Calculated properties

Calculations on LaCo14B2 (space group I4/mmm) with r2SCAN (remark: the magnetic order is undecided) yield a site magnetic moment (max.) of 2.01 μ_B, a saturation magnetization of 0.00 T, a modulus of the electron spin polarization P(E<sub>F</sub>) of 0.00 % and an energetic preference for ferromagnetism over the lowest-lying alternative ordering of -2 meV per magnetic atom. With r2SCAN, we obtain for ReCo<sub>2</sub>Ir (space group Cmcm, #63) a magnetic moment per atom of 0.00 Bohr magnetons per atom. Calculations on vanadyl phosphate (space group C2/m, #12) with r2SCAN yield a density of 2.68 g/cm^3, a decomposition energy ΔE<sub>d</sub> (compound minus competing phases) of 211 meV/atom and a cohesive energy per atom of 5.40 eV per atom. Calculations on the (103) surface of MnCoGa2 (space group P4/mmm) with r2SCAN yield a γ<sub>surf</sub> of 1.42 J/m2. Calculations on Nb<sub>3</sub>MnP<sub>4</sub> (space group Pnnm, #58) with r²SCAN+rVV10 yield a magnetic moment per atom of 0.00 Bohr magnetons per atom. With r2SCAN, we obtain for Ti<sub>2</sub>Ge<sub>3</sub>SiF<sub>18</sub> (space group P-1, #2) a density of 2.82 g/cm^3, a decomposition energy ΔE<sub>d</sub> (compound minus competing phases) of 26 meV/atom and a cohesive energy per atom of 4.72 eV per atom. Calculations on AlTi<sub>2</sub>N<sub>3</sub> (space group Cmcm, #63) with r2SCAN yield a density of 4.74 g/cm^3, a decomposition energy ΔE<sub>d</sub> (compound minus competing phases) of 166 meV/atom, a cohesive energy per atom of 6.23 eV per atom and an electronic density of states at the Fermi level N(E<sub>F</sub>) of 0.23 per eV per atom. Calculations on the (0001) surface of TiTa2Co9 (space group P-3m1) with r2SCAN yield a γ<sub>surf</sub> of 2.52 J/m2.